According to r²SCAN, Sr3Cu2O4F2 in I4/mmm, tetragonal has an average spin moment m_s per Cu site including the moments it induces of 0.58 μB.
At the r²SCAN level, Ba2PtSn3 in Fmmm, orthorhombic shows an E_f of -0.80 eV atom⁻¹.
At the r2SCAN+rVV10 level, La5HgTe4 in I4/m shows an E_f of -1.60 eV atom⁻¹.
At the r²SCAN level, LaPt2Cu3 in Cmmm, orthorhombic shows a N(E_F) including spin-orbit coupling of 0.32 per eV per atom and a cohesive energy with SOC of 4.92 eV atom⁻¹.
According to r²SCAN, Ni3Pt in Pmmm, orthorhombic has a magnitude of the spin contribution to the nickel magnetic moment in the presence of SOC of 0.88 μB, a magnitude of the spin contribution to the platinum magnetic moment in the presence of SOC of 0.36 μB and a total m_s (with SOC) of 2.76 μB per formula unit.
At the r2SCAN+rVV10 level, Ba2SnAs2 in P4/mbm, tetragonal shows a color coordinate L* of 70, a CIELAB a* (+ red, − green) of -2, a CIELAB yellow-blue coordinate b* of -1 and a CIELAB chroma C* of 2.
At the r2SCAN+U shifted to the HSE06 gap level, Zr9VO20 in P1, triclinic shows a photon energy hν at the 1 per micron onset of direct absorption of 4.14 eV, a calculated E_onset − E_g of 0.94 eV, a photon energy hν at the 10 per micron onset of direct absorption of 5.75 eV, an α_direct at λ = 589 nm of 0.00 per μm and a photovoltaic efficiency limit of a 0.5 μm film from direct optical transitions of 0.2 %.
According to r²SCAN, Mg3Au2Al in Ibam, orthorhombic has a number of electrons in occupied 5d states per Au atom of 9.7, a barycentre of the filled part of the Au 5d band referenced to the Fermi energy of -5.48 eV, a number of electrons in occupied 3p states per Al atom of 2.9 and a barycentre of the filled part of the Al 3p band referenced to the Fermi energy of -3.90 eV.
According to r²SCAN, Au2GaSn8 in C2/m, monoclinic has a mean atoms-in-molecules (AIM) charge on Au of -0.95 e, a mean atoms-in-molecules (AIM) charge on Ga of -0.16 e and a mean atoms-in-molecules (AIM) charge on Sn of 0.26 e.
At the r²SCAN level, Ba2AuGe3 in P-6m2, hexagonal shows a real part of the dielectric function at 633 nm of -3.1 and an ε″(633 nm) of 14.
At the r2SCAN+rVV10 level, Cs2YbInI6 in Fm-3m shows an E_f of -1.40 eV atom⁻¹.
According to r²SCAN, Ni2AuIn in Fm-3m, cubic has an avg. Bader vol. (Ni) of 11.9 Å^3, an avg. Bader vol. (Au) of 18.7 Å^3 and an avg. Bader vol. (In) of 14.9 Å^3.